Simulation summary

1. PtAl7 (Pmmm): MACE-MPA-0 (machine-learned potential) mean atomic volume 15.9 A^3/atom
2. Os$_4$HgPb (No. 187): SCAN net magnetization 0.35 Bohr magnetons per atom
3. PdNi$_2$ZnSb$_4$ (No. 10): MACE-MPA-0 (machine-learned potential) (remark: without LO-TO splitting) maximum zone-center phonon frequency (no LO-TO splitting) 219 cm^-1
4. LaYTa$_2$O$_8$ (No. 3), +2% (010) biaxial strain, out-of-plane dimension fixed: PBEsol E$_{strain}$ 11.89 meV per atom, average in-plane normal stress (+ tensile, − compressive) 7.486 GPa
5. Cs$_4$Co$_3$NiF$_{12}$ (No. 139): PBE+U a 8.540 Å, c 8.556 Å
6. ScGaN2 (R-3m): PBE heat of formation -0.90 eV/atom
7. ordered Zn$_{0.5}$Cd$_{0.5}$SnO$_3$ (No. 146): LDA mean atomic volume 11.8 A^3/atom
8. MgZnSe2 (R-3m): LDA (remark: doubtful: the cell is unstable against strain in DFT) C$_{44}$ 36.73 GPa, Poisson's ratio (Voigt–Reuss–Hill average) 0.305, longitudinal acoustic velocity (polycrystalline average) 4.768 km s⁻¹, v$_t$ (polycrystal) 2.527 km s⁻¹, Debye characteristic temperature from elastic data 314.7 K
9. HfVSi$_2$ (No. 47): r2SCAN lowest Γ-point phonon frequency excluding acoustic modes (imaginary reported as negative) -84.86 cm^-1
10. wurtzite AlP, under biaxial strain of -2.4% in the (11-20) plane: GFN1-xTB (tight binding) (remark: without LO-TO splitting) maximum zone-center phonon frequency (no LO-TO splitting) 396 cm^-1
11. VCo$_2$PtSi$_2$ (No. 11): SevenNet-l3i5 (machine-learned potential) lowest Γ-point phonon frequency excluding acoustic modes (imaginary reported as negative) 67.37 cm^-1
12. InGa2PAs2 (Imm2): PBEsol m$_e$* 0.03 m_0